MACE-MPA-0+D3(BJ) (machine-learned potential) run on Rb2CuAgZn2Se4 (space group C2/m), -1.6% uniaxial strain along [100] finished: strain energy = 0.737 meV atom⁻¹, σ_uniaxial (tensile > 0) = -0.560 GPa
r2SCAN run on AlFe4VSi2 (space group R-3m) finished: unit-cell parameter a = 3.920 Å, c = 19.24 Å, density ρ = 6.955 g cm⁻³, average nearest-neighbor distance = 2.386 Å
HSE06 run on SnRaF6 (space group R-3) finished: computed band gap = 7.72 eV
HSE06 run on Hf2CaSrN4 (space group P4mm) finished: computed direct band gap = 2.748 eV
LDA run on AgLiF2 (space group R-3m) finished: computed direct band gap = 3.184 eV
r2SCAN run on AlCu (space group P4/mmm) finished: density ρ = 5.771 g cm⁻³, average nearest-neighbor distance = 2.578 Å, unit-cell parameter a = 2.832 Å, c = 3.247 Å, avg. NN distance at the Cu site (12 neighbors) = 2.663 Å [experiment: AlCu (body-centered orthorhombic): density = 5.13 g/cm³]
HSE06 run on InAuAg2 (space group P4/mmm), at the lattice parameters of Pd2AuIn finished: computed band gap = 0.00 eV
r2SCAN run on Zn4Hg2TeSSe4 (space group C2), +1.2% shear deformation between [100] and [010] finished: softest optical mode frequency at q = 0 (negative if unstable) = 20.66 cm^-1
WC run on Pb2Y5O12 (space group C2/m) (remark: doubtful: it includes the strain energy of another functional's geometry) finished: enthalpy of formation = -2.61 eV per atom
RPA@r²SCAN run on In2CF2 (space group P-3m1) finished: enthalpy of formation = -0.91 eV per atom
PBEsol0 run on AuSr2As (space group R3m) finished: computed direct band gap = 1.497 eV
SOGGA run on Au3GeS4 (space group I-42m) finished: atomic volume = 21.0 Å³ per atom